BEEF-vdW gives AgAlBaSn2 (space group No. 5) a density of states within about 0.4 eV of the Fermi energy of 0.335 states/eV per atom.
DFT-PBEsol predicts that neutral V_Pt in AlMo5PtTi (space group No. 25) (32-atom cell) has a density of states within about 0.4 eV of the Fermi energy of 0.936 states/eV per atom.
HSE03 predicts that a neutral Al vacancy in La3AgAl3Ge2 (space group P31m) (27-atom cell) has a density of states within about 0.4 eV of the Fermi energy of 0.396 states/eV per atom.
DFT-r2SCAN gives neutral V_Al (4-fold site) in Al3Au4GeSr2 (space group No. 115) (40-atom cell) a density of states within about 0.4 eV of the Fermi energy of 0.387 states/eV per atom.
DFT (LDA) gives I substituting for Se (4-fold site) in Ti3Se4 (space group P63/m) (1 in 16) a density of states within about 0.4 eV of the Fermi energy of 0.647 states/eV per atom.
optPBE-vdW predicts that Se substituting for Te in Sc6RuTe2 (space group P31m) (1 in 6) has a density of states within about 0.4 eV of the Fermi energy of 0.968 states/eV per atom.
SOGGA predicts that C3Hf6N2O (space group No. 2) has a density of states within about 0.4 eV of the Fermi energy of 0.229 states/eV per atom.
TASK predicts that AlCu4Pt3 (space group No. 160) has a density of states within about 0.4 eV of the Fermi energy of 0.483 states/eV per atom.